1. CdZnSnGeO6 (R3): DFT-PBE (remark: doubtful) hole mass (harmonic mean over directions) 3.294 m_e
2. PbGeBi2Te5 (P1, #1): GLLB-SC hole mass (harmonic mean over directions) 0.209 m_e
3. MgCd2ZnTe4 (I-4): DFT-PBE hole mass (harmonic mean over directions) 0.206 m_e
4. K4AgAuBi2 (C2/m, #12): PW91 hole mass (harmonic mean over directions) 1.182 m_e
5. GeSb2Se2Te2 (R3m): r2SCAN+rVV10 hole mass (harmonic mean over directions) 0.239 m_e
6. LiSbTiSnO6 (R3, #146): DFT-PBE hole mass (harmonic mean over directions) 1.368 m_e, elastic constant C11 158.0 GPa, elastic constant C12 111.6 GPa, elastic constant C13 43.62 GPa, elastic constant C33 169.2 GPa, elastic constant C44 36.04 GPa
7. ordered Mg0.25Zn0.75SiN2 (P1, #1): DFT-PBEsol hole mass (harmonic mean over directions) 1.138 m_e, energy of mixing from ZnSiN2 and MgSiN2 in the Pna21 structure -1.063 meV/atom
8. In3GaAl2As6 (Pm, #6): revPBE+D3(BJ) hole mass (harmonic mean over directions) 0.076 m_e